Simulation summary

RPBE predicts that O diffusion along the Σ9 (111)/(-1-15)[1-10] asymmetric tilt grain boundary in fcc Cu (remark: the same calculation in r2SCAN missed its lab check) has a ΔE_seg (reference: most stable solute site in bulk Cu, negative = segregation favored) of -0.72 eV.